Computed values

crystal, system, theory, remark, ΔZPE (adsorbed reactants → transition state) [eV], ZPE correction to the TS energy (relative to separated reactants) [eV], zero-point energy correction to the adsorption energy before reaction [eV], vibrational zero-point energy of the separated products relative to the separated reactants [eV]
α-cristobalite SiO2(101) with 4.9 single silanols per nm², "reaction Y-O-H* + InMe3 → Y-O-InMe2* + CH4 (next cycle's ligand exchange; following O-H* + YCp3 → O-Y(C5H5)2* + CpH and then O-Y(C5H5)2* + H2O → O-Y(C5H5)(OH)* + CpH and then O-Y(C5H5)(OH)* + H2O → O-Y(OH)2* + CpH; the grafted Y is bonded to three O and one OH of the surface), 1.63 nm² cell", r²SCAN+rVV10, "a surface group had already gained or lost an atom, unlike in the equation; the reference surface relaxed to a lower form; the starting fragment isn't quite the equation's", -0.10, -0.04, 0.07, 0.06